DFT (r2SCAN) gives SrLa2Sn2 [P4/mbm] a L* (CIELAB colour) of 74, a CIELAB a* of -1, a CIE b* of 2 and a CIE 1976 a,b chroma of 2.
DFT (r2SCAN) predicts that Ca2La2Ru [P4/mmm] has a L* (CIELAB colour) of 81, a CIELAB a* of -2, a CIE b* of 10 and a CIE 1976 a,b chroma of 10.
DFT (r2SCAN) gives ScFePd6 [Fm-3m] a L* (CIELAB colour) of 82, a CIELAB a* of -2, a CIE b* of 0.00 and a CIE 1976 a,b chroma of 2.
DFT (r2SCAN) gives Y2MgIr4Ga3 [P-4m2] a L* (CIELAB colour) of 78, a CIELAB a* of 1, a CIE b* of -1 and a CIE 1976 a,b chroma of 1.
DFT (r2SCAN) predicts that Sr2Au3P [Fmmm] has a L* (CIELAB colour) of 76, a CIELAB a* of 0.00, a CIE b* of 5 and a CIE 1976 a,b chroma of 5.
DFT (r2SCAN) gives LaMg6Ni6 [Immm] a L* (CIELAB colour) of 80, a CIELAB a* of 5, a CIE b* of 7 and a CIE 1976 a,b chroma of 9.
DFT (r2SCAN) gives Sc6PtAu5 [Immm] a L* (CIELAB colour) of 66, a CIELAB a* of 17, a CIE b* of 16 and a CIE 1976 a,b chroma of 24.
DFT (r2SCAN) gives Ba2Cu3Au [Fmmm] a L* (CIELAB colour) of 74, a CIELAB a* of 5, a CIE b* of 0.00 and a CIE 1976 a,b chroma of 5.